First-principles data

| Compound | Case | Method | Remark | avg. bond length (stretching bonds) [angstrom] |
|---|---|---|---|---|
| hydroxylated (101) face of α-cristobalite SiO2 with 4.9 OH nm⁻² present as single silanols | band of the O-H stretch of weakly hydrogen-bonded OH bonded to Si (the lower in wavenumber of 2 such; one mode per cell) at the reacting site before the step O-H* + BCl3 → O-BCl2* + HCl, simulation cell of 1.6 nm² | rev-vdW-DF2 | - | 0.981 |
| amorphous InGaZnO4 surface model (OH coverage = 6.9 nm⁻²) | band of the symmetric Mo-O stretch of O bonded to Mo (one mode per cell) at the reacting site before the step O-H* + O-MoO2Cl* → (O)2MoO2* + HCl (earlier: MoO2Cl2 binds at O-H and loses Cl as HCl), simulation cell of 1.2 nm² | rev-vdW-DF2 | one small patch, and a learned potential made the glass | 1.712 |
| otherwise Cl-terminated Si(001)-2×1 | band of the Se-H stretch of weakly hydrogen-bonded SeH bonded to Si (one mode per cell) at the reacting site after the step H2Se(g) → SeH* + H* (at the two atoms of one dimer (bare Si and bare Si)), simulation cell of 2.4 nm² | rev-vdW-DF2 | the product may have lower forms | 1.491 |
| (0001)-oriented β-Si3N4 with 6.0 OH and 6.0 NH surface species per nm² | band of the Si-O stretch of OH bonded to Si (mixed with the antisymmetric Si-N stretch of NH bonded to two Si; one mode per cell) at the reacting site after the step O-H* + HfCl4 → O-HfCl3* + HCl, simulation cell of 1.5 nm² | GGA-PBEsol | the product may have lower forms | 1.641 |